Computed values

compound & space group & system & theory & remark & result \\
\hline
tetragonal Ca3CdO4 & I4/mmm & (100) slab & the study of adsorption in HSE06+D4 (starting from r²SCAN's structures) & at this coverage & energy change on hydrogen adsorption using the HSE06 hybrid functional with Grimme's D4 dispersion 0.58 eV \\
NiAs-type IrSb & - & (10-10) slab & the study of adsorption in HSE06+D4 (starting from r²SCAN's structures) & - & energy change on hydrogen adsorption using the HSE06 hybrid functional with Grimme's D4 dispersion -0.58 eV; CO adsorption energy (HSE06+D4) -1.65 eV; HSE06-D4 adsorption energy of H relative to that of CO 1.07 eV \\
rhombohedral Ba4TcO6 & R-3c & (11-20) slab, slab: large & the study of adsorption in HSE06+D4 (starting from r²SCAN's structures) & - & energy change on hydrogen adsorption using the HSE06 hybrid functional with Grimme's D4 dispersion 0.04 eV \\
WNi3 & I4/mmm & (112) surface & the study of adsorption in HSE06+D4 (starting from r²SCAN's structures) & - & energy change on hydrogen adsorption using the HSE06 hybrid functional with Grimme's D4 dispersion -1.08 eV; energy change on chlorine adsorption using the HSE06 hybrid functional with Grimme's D4 dispersion -2.26 eV; hydrogen adsorption energy minus chlorine adsorption energy using HSE06 with the D4 dispersion correction 1.18 eV \\
Ti5Al7 & C2/m & (001) surface & the study of adsorption in HSE06+D4 (starting from r²SCAN's structures) & - & energy change on hydrogen adsorption using the HSE06 hybrid functional with Grimme's D4 dispersion -0.58 eV; energy change on nitrogen adsorption using the HSE06 hybrid functional with Grimme's D4 dispersion -1.58 eV; hydrogen adsorption energy minus nitrogen adsorption energy using HSE06 with the D4 dispersion correction 0.99 eV \\
tetragonal Zr3Os2Hg2 & P4/mmm & (001) slab & the study of adsorption in HSE06+D4 (starting from r²SCAN's structures) & - & energy change on hydrogen adsorption using the HSE06 hybrid functional with Grimme's D4 dispersion 0.53 eV \\
rocksalt ScP & - & (100) slab, slab: large & the study of adsorption in HSE06+D4 (starting from r²SCAN's structures) & - & energy change on hydrogen adsorption using the HSE06 hybrid functional with Grimme's D4 dispersion 0.30 eV; CO adsorption energy (HSE06+D4) -0.67 eV; HSE06-D4 adsorption energy of H relative to that of CO 0.98 eV \\
monoclinic Cu2ZnGeTeS3 & Cm & (010) slab & the study of adsorption in HSE06+D4 (starting from r²SCAN's structures) & at this coverage & energy change on hydrogen adsorption using the HSE06 hybrid functional with Grimme's D4 dispersion 0.80 eV \\
tetragonal ZnAl2SnAs4 & I-42m & (102) slab, slab: large & the study of adsorption in HSE06+D4 (starting from r²SCAN's structures) & - & energy change on hydrogen adsorption using the HSE06 hybrid functional with Grimme's D4 dispersion -0.17 eV \\
Ni10Ir5OsTe32 & C2 & (001) surface & the study of adsorption in HSE06+D4 (starting from r²SCAN's structures) & - & energy change on hydrogen adsorption using the HSE06 hybrid functional with Grimme's D4 dispersion -0.07 eV; energy change on sulfur adsorption using the HSE06 hybrid functional with Grimme's D4 dispersion 0.30 eV; hydrogen adsorption energy minus sulfur adsorption energy using HSE06 with the D4 dispersion correction -0.37 eV \\
rhombohedral Hf4O2N3 & R-3m & (0001) slab & the study of adsorption in HSE06+D4 (starting from r²SCAN's structures) & - & energy change on hydrogen adsorption using the HSE06 hybrid functional with Grimme's D4 dispersion 0.67 eV \\
W3Al & P4/nmm & (001) surface & the study of adsorption in HSE06+D4 (starting from r²SCAN's structures) & - & energy change on hydrogen adsorption using the HSE06 hybrid functional with Grimme's D4 dispersion -0.07 eV \\
trigonal Mo5Ga & P-3m1 & (11-20) slab & the study of adsorption in HSE06+D4 (starting from r²SCAN's structures) & - & energy change on hydrogen adsorption using the HSE06 hybrid functional with Grimme's D4 dispersion -1.11 eV; energy change on nitrogen adsorption using the HSE06 hybrid functional with Grimme's D4 dispersion -2.68 eV; hydrogen adsorption energy minus nitrogen adsorption energy using HSE06 with the D4 dispersion correction 1.57 eV \\
Ba3Sn2O7 & I4/mmm & (001) surface & the study of adsorption in HSE06+D4 (starting from r²SCAN's structures) & at this coverage & energy change on hydrogen adsorption using the HSE06 hybrid functional with Grimme's D4 dispersion 0.82 eV \\
HfTiV4Mo2O20 & P1 & (-111) surface, slab: large & the study of adsorption in HSE06+D4 (starting from r²SCAN's structures) & - & energy change on hydrogen adsorption using the HSE06 hybrid functional with Grimme's D4 dispersion -1.91 eV \\
hexagonal CaTbPd2P2 & P63/mmc & (0001) slab & the study of adsorption in HSE06+D4 (starting from r²SCAN's structures) & - & energy change on hydrogen adsorption using the HSE06 hybrid functional with Grimme's D4 dispersion -0.58 eV; CO adsorption energy (HSE06+D4) -0.68 eV; HSE06-D4 adsorption energy of H relative to that of CO 0.10 eV \\